Q: What does r²SCAN+rVV10 with HSE06 band edges give for the LaCd(100) (Pm-3m)/CaO(100) (Fm-3m) contact (remark: this method failed a lab check: a barrier's change between two metals on one substrate)?
A: The electron barrier is 2.38 eV and the hole barrier is 2.93 eV.

Q: What does r²SCAN+rVV10 with HSE06 band edges give for the ThRh<sub>3</sub>(110) (Pm-3m)/CaS(100) (Fm-3m) contact, fit 2 (remark: this method failed a lab check: a barrier's change between two metals on one substrate)?
A: The electron barrier is 1.03 eV and the hole barrier is 2.36 eV.

Q: What does r²SCAN+rVV10 with HSE06 band edges give for the PtCoO<sub>2</sub>(0001) (R-3m)/SnO<sub>2</sub>(101) (P4<sub>2</sub>/mnm) contact (remark: this method failed a lab check: a barrier's change between two metals on one substrate)?
A: The electron barrier is 1.25 eV and the hole barrier is 1.60 eV.

Task: estimate the r²SCAN+rVV10 with HSE06 band edges result for the RuAl(100) (Pm-3m)/NaBr(100) (Fm-3m) contact (remark: this method failed a lab check: a barrier's change between two metals on one substrate).
Answer: electron barrier 1.35 eV and hole barrier 3.99 eV

Task: estimate the r²SCAN with HSE06 band edges result for Ni2Ge on InAs(110) (remark: this method failed a lab check: a barrier's change between two contacts on one III–V crystal; this method failed a lab check: a barrier's change between two nitrides or other such compounds on Si or Ge).
Answer: electron barrier -0.464 eV and hole barrier 0.714 eV

Q: What does r²SCAN+rVV10 with HSE06 band edges give for 1L GeSe contacted by NbC(100) (remark: this method failed a lab check: a barrier's change between two contacts, against spectra)?
A: The electron barrier is 0.523 eV and the hole barrier is 1.35 eV.

Task: estimate the r²SCAN+rVV10 with HSE06 band edges result for P63/mmc Tm(0001) on P-3m1 La2O2S(0001) (remark: this method failed a lab check: a barrier's change between two metals on one substrate; 4f levels left out).
Answer: electron barrier 0.451 eV and hole barrier 3.63 eV

Task: estimate the r²SCAN+rVV10 with HSE06 band edges result for Ni(001)/HfO<sub>2</sub>(110) (polar orthorhombic hafnia structure).
Answer: electron barrier 2.97 eV
In experiments on Ni on HfO2, the Schottky barrier for electrons is 3.4 eV (ALD film on (100) Si, internal photoemission).

Task: estimate the r²SCAN+rVV10 with HSE06 band edges result for the Mo<sub>3</sub>B<sub>2</sub>(201) (P4/mbm)/MgO(100) (Fm-3m) contact (remark: this method failed a lab check: a barrier's change between two metals on one substrate).
Answer: electron barrier 3.40 eV and hole barrier 3.29 eV

Task: estimate the r²SCAN+rVV10 with HSE06 band edges result for the Al(110) (Fm-3m)/BaSi<sub>2</sub>O<sub>5</sub>(100) (Pnma) contact (remark: this method failed a lab check: a barrier's change between two metals on one substrate).
Answer: electron barrier 1.01 eV and hole barrier 5.68 eV

Q: What does r²SCAN+rVV10 with HSE06 band edges give for monolayer WS2 on Tl(0001) (remark: this method failed a lab check: a barrier's change between two contacts, against spectra)?
A: The electron barrier is 0.283 eV and the hole barrier is 1.78 eV.

Task: estimate the r²SCAN+rVV10 with HSE06 band edges result for the Ta<sub>2</sub>C(0001) (P-3m1)/MgO<sub>2</sub>H<sub>2</sub>(0001) (P-3m1) contact (remark: this method failed a lab check: a barrier's change between two metals on one substrate).
Answer: electron barrier 1.59 eV and hole barrier 4.96 eV